Calculated properties

Compound & Space group & System & Method & Remark & Surface energy [J/m²] & observed \\
\hline
rock-salt TiN & Fm-3m & (001) surface, 6.4 Å film & PBE & - & 1.22 & - \\
(11-20)-oriented CdScInO4 surface & R3m & 3.5 Å thick film & PBE & - & 0.76 & - \\
(100)-oriented YAgSb2 surface & P4/nmm & 4.3 Å thick film & PBEsol & - & 0.91 & - \\
(101)-oriented tetragonal indium monotelluride surface & - & 5.5 Å thick film & rev-vdW-DF2 & doubtful: it includes the strain energy of another functional's geometry & 0.26 & - \\
(0001)-oriented α-quartz silica surface & P3_221 & 7.4 Å thick film & LDA & doubtful: it includes the strain energy of another functional's geometry & 2.47 & SiO2 (quartz, P3121): mean surface energy = 0.78 J/m² (powder) \\
(001)-oriented GeSiO4 surface & P2_1/c & 7.0 Å thick film & MACE-MPA-0 (machine-learned potential) & - & 1.52 & - \\
(11-20)-oriented AuAg surface & P-6m2 & 7.2 Å thick film & PBEsol & - & 1.20 & - \\
TiV3Al2C2 & P3m1 & (11-20) surface, 5.8 Å film & revPBE & doubtful: it includes the strain energy of another functional's geometry & 2.69 & - \\
(110)-oriented palladium surface & - & 9.7 Å thick film & CHGNet 0.3.0 (machine-learned potential) & - & 1.21 & Pd (fcc, Fm-3m): mean surface energy = 2.1 J/m² \\
(10-10)-oriented wurtzite cadmium telluride surface & - & 12.1 Å thick film & MACE-MPA-0+D3(BJ) (machine-learned potential) & - & 0.30 & - \\
(110)-oriented Hf2TiC3 surface & I4/mmm & 6.8 Å thick film & r²SCAN & - & 1.79 & - \\
(10-10)-oriented epsilon-tantalum nitride surface & P-62m & 16.3 Å thick film & r²SCAN+SOC & - & 2.94 & - \\
(001)-oriented SnGe2O6 surface & C2/c & 10.6 Å thick film & PBE & doubtful: it includes the strain energy of another functional's geometry & 1.18 & - \\
chalcopyrite Ga2PAs & I-42d & (110) surface, 17.7 Å film & PET-OMat-S (machine-learned potential) & - & 0.63 & - \\
PtPdSi2 & P21/m & (010) surface, 3.6 Å film & PET-OMat-S (machine-learned potential) & - & 1.10 & - \\
(010)-oriented Sc2InN3 surface & Immm & 4.6 Å thick film & PET-MAD-S 1.6 (machine-learned potential) & - & 1.18 & - \\
(11-20)-oriented TaWN2 surface & P-6m2 & 8.7 Å thick film & PBE & - & 2.04 & - \\
(100)-oriented KC surface & Immm & 9.3 Å thick film & PBE+D3 & doubtful: it includes the strain energy of another functional's geometry & 0.40 & - \\
(11-20)-oriented Sn2GeSeTe2 surface & P3m1 & 4.3 Å thick film & PBE & - & 0.15 & - \\
PdNi & R-3m & (11-20) surface, 8.1 Å film & MACE-MPA-0 (machine-learned potential) & - & 1.70 & - \\
TaTe4 & P4/mcc & (100) surface, 6.6 Å film & PET-MAD-S 1.6 (machine-learned potential) & - & 0.10 & - \\
(110)-oriented LiAuCuIn surface & F-43m & 8.8 Å thick film & PBE+D3 & doubtful: it includes the strain energy of another functional's geometry & 1.26 & - \\
(10-10)-oriented wurtzite gallium phosphide surface & - & 13.4 Å thick film & PET-OMAD-S (machine-learned potential) & - & 0.76 & GaP (F-43m): surface energy = 1.5 J/m² (single crystal, (110) face, indentation bend fracture) \\
(100)-oriented WMoSi4 surface & C2/m & 15.6 Å thick film & LDA & doubtful: it includes the strain energy of another functional's geometry & 2.77 & - \\
InAl3AsBi3 & Cm & (010) surface, 6.6 Å film & PET-OMAD-S (machine-learned potential) & - & 0.41 & - \\
(10-10)-oriented zinc oxide surface & - & 14.2 Å thick film & MACE-MPA-0+D3(BJ) (machine-learned potential) & - & 1.21 & - \\
Zn5SSe4 & I-4m2 & (100) surface, 4.0 Å film & PET-MAD-S 1.6 (machine-learned potential) & - & 0.38 & - \\
PtCuO2 & Pmna & (110) surface, 4.9 Å film & MACE-MPA-0 (machine-learned potential) & - & 1.09 & - \\
(010)-oriented InGaN2 surface & Pmc2_1 & 5.9 Å thick film & LDA & doubtful: it includes the strain energy of another functional's geometry & 1.52 & - \\
(010)-oriented Pt3NiSi4 surface & P2_1/m & 5.3 Å thick film & r²SCAN & - & 1.63 & - \\
(100)-oriented ferrous chloride surface & P4_2/mnm & 11.9 Å thick film & MACE-MPA-0 (machine-learned potential) & not the ground state & -0.07 & - \\
hexagonal Pd2Ge & P-62m & (10-10) surface, 5.8 Å film & PBEsol & - & 1.56 & - \\